compound; space group; system; method; remark; result; measured
CaCu2O3; Pmmn, No. 59; -; r²SCAN; -; "reflectance at 589 nm 12.49 %; refractive index at 589 nm 1.410; extinction coefficient at 589 nm 0.798; refractive index at 193 nm 1.698; extinction coefficient at 193 nm 1.122"; -
ζ′-Au5Sn; -; -; PBEsol; -; "reflectance at 589 nm 69.21 %; refractive index at 589 nm 1.777; extinction coefficient at 589 nm 3.921; extinction coefficient at 193 nm 1.746"; -
D03 WTa3; -; -; LDA; doubtful; "reflectance at 589 nm 50.35 %; refractive index at 589 nm 3.137; extinction coefficient at 589 nm 2.856; extinction coefficient at 193 nm 3.191"; -
ZnSe; P42/mnm; -; B1WC; doubtful: the k-mesh, or the interpolation on it, may be too coarse; "reflectance at 589 nm 19.85 %; refractive index at 589 nm 2.607; extinction coefficient at 589 nm 0.000"; ZnSe (F-43m): refractive index 2.4 (infrared)
Ti3Fe2Cu; P4/mmm; -; r²SCAN; -; "reflectance at 589 nm 52.39 %; extinction coefficient at 589 nm 2.891; refractive index at 193 nm 0.820"; -
HfGa3; Fmmm, No. 69; -; PBEsol; -; "reflectance at 589 nm 59.49 %; refractive index at 589 nm 5.677; extinction coefficient at 589 nm 3.386; refractive index at 193 nm 1.034; extinction coefficient at 193 nm 2.815"; -
ZrW2MoSe3S5; Pm, No. 6; -; r2SCAN+D3(BJ); -; "reflectance at 589 nm 33.87 %; refractive index at 589 nm 3.667; refractive index at 193 nm 2.013; extinction coefficient at 193 nm 2.197"; -
ordered Li2RhAl0.25Ga0.75; P-43m, No. 215; -; r²SCAN; -; "reflectance at 589 nm 68.17 %; refractive index at 589 nm 1.664; extinction coefficient at 589 nm 3.717; extinction coefficient at 193 nm 1.024"; -
Th3As4; I-43d; Ge substituting for As, 1 in 16; PBEsol; -; "reflectance at 589 nm 50.42 %; refractive index at 589 nm 4.598; extinction coefficient at 589 nm 2.399; refractive index at 193 nm 1.541; extinction coefficient at 193 nm 2.695"; -
ordered Al1.25Ga0.75GeO5; P1, No. 1; -; r²SCAN; -; "reflectance at 589 nm 7.340 %; refractive index at 589 nm 1.743; extinction coefficient at 589 nm 0.000; refractive index at 193 nm 2.005; extinction coefficient at 193 nm 0.274"; -
K2Li2TiS4; P1; -; M11; -; "reflectance at 589 nm 7.151 %; refractive index at 589 nm 1.730; extinction coefficient at 589 nm 0.000; refractive index at 193 nm 2.101; extinction coefficient at 193 nm 0.112"; -
V8Ga2PbSi; I4/mmm, No. 139; -; r²SCAN; -; "reflectance at 589 nm 52.23 %; refractive index at 589 nm 4.040; refractive index at 193 nm 1.718; extinction coefficient at 193 nm 2.482"; -
PtCo3Al4; Im-3m; -; r²SCAN; -; "reflectance at 589 nm 38.37 %; refractive index at 589 nm 2.728; extinction coefficient at 589 nm 1.952; refractive index at 193 nm 2.281; extinction coefficient at 193 nm 2.016"; -
rock salt HgS; Fm-3m, No. 225; -; r2SCAN+rVV10; -; "reflectance at 589 nm 34.31 %; refractive index at 589 nm 3.766; refractive index at 193 nm 1.092; extinction coefficient at 193 nm 1.423"; HgS (red, hexagonal, P3121): refractive index 3.2 (at 589 nm, higher of two listed values)
IrSn4; P4/nbm, No. 125; -; rev-vdW-DF2; -; "reflectance at 589 nm 61.76 %; refractive index at 589 nm 3.484; extinction coefficient at 589 nm 4.041; refractive index at 193 nm 0.790; extinction coefficient at 193 nm 2.375"; -
Zr3Ti3GaSb2; P-62m; -; r²SCAN; -; "reflectance at 589 nm 49.97 %; refractive index at 589 nm 2.639; extinction coefficient at 589 nm 2.803; refractive index at 193 nm 2.036; extinction coefficient at 193 nm 2.225"; -
LuCuO3; R-3c, No. 167; -; r²SCAN; -; "reflectance at 589 nm 29.00 %; refractive index at 589 nm 1.660; extinction coefficient at 589 nm 1.509; refractive index at 193 nm 2.113; extinction coefficient at 193 nm 0.289"; -
Sn2GeSi2C; Cm, No. 8; -; PBEsol; -; "reflectance at 589 nm 44.30 %; refractive index at 589 nm 4.359; extinction coefficient at 589 nm 1.608; refractive index at 193 nm 0.910; extinction coefficient at 193 nm 2.552"; -
TiCoAl5; P4/mmm, No. 123; -; r²SCAN; -; "reflectance at 589 nm 47.80 %; refractive index at 589 nm 3.358; extinction coefficient at 589 nm 2.596; refractive index at 193 nm 1.138; extinction coefficient at 193 nm 2.909"; -
In4Al2P2SbAs3; Pm, No. 6; -; PBEsol; -; "reflectance at 589 nm 39.68 %; refractive index at 589 nm 4.192; extinction coefficient at 589 nm 0.917; refractive index at 193 nm 0.971; extinction coefficient at 193 nm 2.370"; -
HfAl3; Fmmm, No. 69; -; r²SCAN; -; "reflectance at 589 nm 51.11 %; refractive index at 589 nm 4.796; refractive index at 193 nm 1.175; extinction coefficient at 193 nm 2.742"; -
Sc2SnO2; I4/mmm, No. 139; -; MGGAC; -; "reflectance at 589 nm 21.16 %; refractive index at 589 nm 2.183; extinction coefficient at 589 nm 0.971; refractive index at 193 nm 1.330; extinction coefficient at 193 nm 1.111"; -
BaSr3SnS5; Cm; -; HSE06; doubtful; "reflectance at 589 nm 28.02 %; refractive index at 589 nm 3.244; extinction coefficient at 589 nm 0.120"; -
Cs2AgCuBrCl5; Fmm2, No. 42; -; PBEsol; -; "reflectance at 589 nm 12.25 %; refractive index at 589 nm 1.257; extinction coefficient at 589 nm 0.797; refractive index at 193 nm 2.183; extinction coefficient at 193 nm 0.447"; -